Task: estimate the optB88-vdW//r2SCAN+rVV10 result for the reaction MoO2Cl2 → MoO2Cl* + Cl* at a full inhibitor layer of aniline (bound by aniline → aniline*; 0.9 per nm²) on amorphous Al2O3 with 7.2 F per nm² (1.11 nm² cell) (remark: not checked against measurements; in the adsorbed product the ligand only bridges to the surface; one patch of a glass that a learned potential made; the slab has a lower form).
Answer: reaction energy to the adsorbed products, relative to the separated reactants -0.56 eV

Q: What does rev-vdW-DF2 give for the elementary step cyclo[C(CHCH)CHCHCHCHCH]* + O* -> cyclo[C(CHC)CHCHCHCHCH]* + OH* on the Ru(0001) surface (remark: not checked against measurements)?
A: The reaction energy with each species adsorbed separately is 0.47 eV.